Computed values

Crystal & Space group & System & Method & Remark & Result & measured \\
\hline
ordered Ge₀.₃₇₅Si₀.₆₂₅ & Pm, no. 6 & - & PET-OMat-S (machine-learned potential) & - & heat of formation 0.02 eV atom⁻¹ & - \\
HfWN₂ & P6̄m2, no. 187 & -0.8% uniaxial strain along [0001] & PET-MAD-S 1.6 (machine-learned potential) & - & volume per atom 10.6 Å3/atom & - \\
ordered Ir₂Si₀.₅Ge₀.₅ & P6̄m2, no. 187 & - & DFT-PBEsol & - & a-axis lattice constant 4.190 Å; lattice parameter c 5.468 Å; mass density 17.37 g/cc; ⟨d_NN⟩ 2.509 Å & - \\
ordered Si₂.₇₅Ge₀.₂₅N₄ & P1, no. 1 & - & DFT-PBEsol & - & heat of formation -1.17 eV atom⁻¹ & - \\
AuBeSb & P6₃mc, no. 186 & - & PBEsol+D3(BJ) & - & calculated VBM–CBM gap 0.00 eV & - \\
high quartz (silica) & - & - & rigid-ion Morse (force field) & - & softest optical mode frequency at q = 0 (negative if unstable) -76.57 cm⁻¹ & - \\
Nb2WMoS8 & P3m1 & +3% biaxial strain in the (0001) plane, other dimensions held & PBE+D3(BJ) & - & E_strain 24.59 meV/atom; ⟨σ_∥⟩ (tension positive) 7.205 GPa & - \\
YScInAlO₆ & R3, no. 146 & +3% uniaxial strain along [1-100] & SevenNet-0 (machine-learned potential) & - & volume per atom 12.3 Å3/atom & - \\
nickel & I4/mmm, no. 139 & - & DFT (LDA) & - & θ_D from elastic constants 505.2 K & Ni (phase not stated): Debye temperature = 450 K (low temperature limit) \\
Co2Cu3 & R-3m & - & DFT-PBEsol & - & magnetic moment per atom 0.62 μ_B/atom & - \\
Cr₃FeSi₄ & R3, no. 146 & +1.2% biaxial strain in the (0001) plane & MACE-MPA-0 (machine-learned potential) & - & volume per atom 12.4 Å3/atom & - \\
WMoS₂Se₂ & P6̄m2, no. 187 & +1% biaxial strain in the (0001) plane & rev-vdW-DF2 & - & volume per atom 19.8 Å3/atom & - \\
Cd₂HgS₃ & I4̄m2, no. 119 & +1% biaxial strain in the (001) plane & DFT-PBEsol & - & calculated min. direct gap 0.393 eV & - \\
WMo₂ & P3̄m1, no. 164 & +3.6% biaxial strain in the (0001) plane & DFT-PBEsol & - & softest optical mode frequency at q = 0 (negative if unstable) 155.2 cm⁻¹ & - \\
HfZrSe4 & - & sheet, +3% uniaxial strain along a shortest lattice vector & CHGNet 0.3.0+D3(BJ) (machine-learned potential) & - & E_strain 2.521 meV/atom; uniaxial stress (tension positive) 0.693 N/m & - \\
ordered NiGe₀.₂₅Si₀.₇₅ & Pm, no. 6 & - & PET-OMat-S (machine-learned potential) & - & heat of formation -0.42 eV atom⁻¹ & - \\
CdBe₃Te₄ & Cm, no. 8 & - & PBE0@PBE & - & calculated min. direct gap 3.269 eV & - \\
W₂Co₂CuAl₃ & Pmmm, no. 47 & +1.5% biaxial strain in the (100) plane & r²SCAN+rVV10 & - & calculated VBM–CBM gap 0.00 eV & - \\
TiMo₃Co₈ & P4̄m2, no. 115 & +2% biaxial strain in the (001) plane & PET-OMat-S (machine-learned potential) & - & E_strain 10.58 meV/atom; ⟨σ_∥⟩ (tension positive) 6.810 GPa & - \\
GaB₃N₃P & Pmm2, no. 25 & - & HSE06@PBE & - & calculated VBM–CBM gap 2.35 eV & - \\
body-centered cubic titanium & - & at 3 GPa & DFT (LDA) & - & electronic DOS in a window of about ±0.2 eV centered on the Fermi energy 2.192 states/eV per atom; average v_F 3.093 10⁵ m/s & - \\
EuOs₄Sb₁₂ & Im3̄, no. 204 & +3% uniaxial strain along [111], other dimensions held & CHGNet 0.3.0 (machine-learned potential) & - & E_strain 5.865 meV/atom; uniaxial stress (tension positive) 2.458 GPa & - \\
ordered Hf₀.₄Zr₀.₆N & R3̄m, no. 166 & +2.4% uniaxial strain along [1-100], other dimensions held & DFT-PBEsol & - & ⟨d_NN⟩ 2.257 Å; shortest N–X distance (X in the first shell) 2.238 Å; maximum distance from N to its first-shell neighbors 2.340 Å & - \\
BaFe2S4 & I4/m & - & DFT-PBE & doubtful: the average over energy may be far from the value at the Fermi level itself, and can even change the other way & electronic DOS in a window of about ±0.2 eV centered on the Fermi energy 0.619 states/eV per atom & - \\
HfNbN₂ & C2/m, no. 12 & +1.2% uniaxial strain along [100] & DFT-PBEsol & - & electronic DOS in a window of about ±0.2 eV centered on the Fermi energy 0.343 states/eV per atom & - \\
AgGaSeTe & P4mm, no. 99 & on the lattice of InGaSeTe & DFT-r2SCAN & - & average v_F 6.040 10⁵ m/s & - \\
ordered In₀.₇₅Al₀.₂₅N & Pm, no. 6 & -0.75% biaxial strain in the (100) plane & GFN1-xTB (tight binding) & - & volume per atom 15.9 Å3/atom & - \\
InGa₂Al₂N₅ & Cm, no. 8 & - & DFT-r2SCAN & doubtful & directionally averaged hole effective mass (harmonic mean) 1.059 m0 & - \\
RuIrO₄ & Cmmm, no. 65 & - & DFT-r2SCAN & - & electronic DOS in a window of about ±0.2 eV centered on the Fermi energy 0.433 states/eV per atom & - \\
BaVSe₃ & P6₃/mmc, no. 194 & spins alternating (0001) planes & WC & doubtful: it includes the strain energy of another functional's geometry & energy relative to the ferromagnetically initialized configuration 50.12 meV per V atom & - \\
Li₂TaNbO₆ & R3̄, no. 148 & -0.5% uniaxial strain along [11-20] & DFT-PBEsol & - & E_strain 0.249 meV/atom; uniaxial stress (tension positive) -1.100 GPa & - \\
BVO₄ & I4̄, no. 82 & at 2 GPa & DFT-HSE06 & - & calculated min. direct gap 4.516 eV & - \\